When Be3SSe2TeZn [Cm] is calculated with RPBE, the enthalpy of formation is -0.55 eV atom⁻¹.

We ran PET-OMat-S (machine-learned potential) on Hf3P2SSe2 [Amm2] and found that its enthalpy of formation is -0.96 eV atom⁻¹.